DFT results

1. YSc2In [Immm]: r2SCAN E_form -0.30 eV per atom
2. Ac2MgN2Br2 [I4/mmm]: HSE06 calculated E_g^dir 2.13 eV, calculated electronic band gap E_g with SOC included 1.58 eV, calculated SOC-corrected minimum direct gap 2.09 eV
3. La4RhSn [C2/c], Mössbauer hyperfine parameters of 119Sn: r2SCAN Sn isomer shift relative to CaSnO3 or SnO2 1.86 mm/s, Sn quadrupole splitting -0.37 mm/s, main component V_zz of the EFG tensor at Sn 4.34 ×10²¹ V/m², asymmetry parameter of the electric field gradient at Sn 0.40
4. Cs3AsCl6 [P21/c]: r2SCAN+rVV10 calculated VBM–CBM gap 3.77 eV
5. Ca2Au8Sn [C2/m]: r2SCAN E_form -0.45 eV per atom
6. Ca2Ir3PtGe4 [P-4m2]: r2SCAN hyperbolic bandwidth 0.00 eV, avg. Im ε_inter for λ from 800 to 2500 nm 46
7. La2NiInO6 [P21/c]: r2SCAN+U Curie temperature T_C 41 K, mean-field critical temperature 51 K, asymptotic Curie temperature 51 K, magnon bandwidth 42 meV, spin-wave stiffness constant D 146 meV Å², exchange stiffness parameter 0.46 pJ/m
8. Sc2MnNi9 [P4/mmm]: r2SCAN ρλ figure of merit along the worst transport axis 20.3 ×10⁻¹⁶ Ω m², spin polarization of the current 19 %
9. Ca2PbSnTe4 [P4/mmm]: r2SCAN+rVV10 shifted to the HSE06 gap refractive index n (λ → ∞) 4.05, optical dielectric constant 16.4, index of refraction at 589 nm 4.49, Δn(λ → ∞) 0.253, 589 nm birefringence 1.489, photon energy hν at the 1 per micron onset of direct absorption 0.90 eV
10. Sr2La6Cu7FeO20 [Pm]: r2SCAN+U elastic constant C44 73.4 GPa, elastic constant C55 81.8 GPa, elastic constant C66 74.2 GPa, elastic constant C15 -1.9 GPa, elastic constant C25 -0.7 GPa, elastic constant C35 -1.6 GPa
11. Ba5Bi3Cl [I4/mcm]: r2SCAN+rVV10 E_hull 116 meV/atom, atomisation energy per atom 3.68 eV per atom, mass density 5.87 g/cm³, formation energy with SOC -1.435 eV per atom
12. LaY2NpO8 [P2/m], 237Np Mössbauer spectrum: r2SCAN Np isomer shift relative to NpAl2 -68 mm/s
13. Mn7F18 [P-1]: r2SCAN+U electron DOS effective mass 4.0 mₑ, effective density of states at the conduction band edge at room temperature 2e+20 cm⁻³, separation between the lowest conduction band and the next one of the same spin 0.70 eV, energy of the opposite-spin conduction band minimum above the CBM 3.08 eV, hole mass 4.1 mₑ, hole density-of-states effective mass 6.1 mₑ
14. AmSi2O2N2 [P1]: r2SCAN Am 6d orbital occupancy per atom 0.9, VBM-referenced center of mass of the occupied Am 6d partial DOS -5.99 eV, Am 5f orbital occupancy per atom 6.9, VBM-referenced center of mass of the occupied Am 5f partial DOS -0.29 eV, Si 3p orbital occupancy per atom 1.0, VBM-referenced center of mass of the occupied Si 3p partial DOS -8.21 eV
15. ZrBr2 [P-1]: r2SCAN+rVV10 conduction-band effective mass 5.00 mₑ
16. Sc2VO5 [Pna21]: r2SCAN+U K_0 186 GPa